[PBEsol] Al2InGaO6 in R3, uniaxial [11-20] strain of -1.6%: mean transverse strain ε_trans = 0.491 %
[rev-vdW-DF2] SnCd3Se2Te2 in P4mm, uniaxial [110] strain of +1.6%: mean transverse strain ε_trans = -0.368 %
[PBE] tetragonal perovskite BaTiO3, uniaxial [001] strain of +1.2%: mean transverse strain ε_trans = -0.251 %
[r2SCAN] Hf3Ge2 in P4/mbm, +3.6% uniaxial strain along [110]: mean transverse strain ε_trans = -0.987 %
[PBEsol] BaAuInAs2 in P3m1, uniaxial [0001] strain of +1.5%: mean transverse strain ε_trans = -0.245 %
[PBE] Li2Co3NbO8 in P63mc, -1.2% uniaxial strain along [11-20]: mean transverse strain ε_trans = 0.350 %
[PBEsol] La3FeAl2O9 in P4/mmm, uniaxial [001] strain of -1%: mean transverse strain ε_trans = 0.261 %
[PBE] Zn2HfSnO6 in R3, -1% uniaxial strain along [0001]: mean transverse strain ε_trans = 0.247 %
[PBEsol] Zn2SnGeO6 in R3, uniaxial [0001] strain of -1.5%: mean transverse strain ε_trans = 0.378 %
[r²SCAN+D3(BJ)] 2H-WS2 in P63/mmc, uniaxial [11-20] strain of -1.5%: mean transverse strain ε_trans = 0.271 %
[PBEsol] In2GaP3 in P3m1, uniaxial [0001] strain of +1.5%: mean transverse strain ε_trans = -0.338 %
[r2SCAN] Ba2ZrTiO6 in P4/mmm, -1% uniaxial strain along [001]: mean transverse strain ε_trans = 0.234 %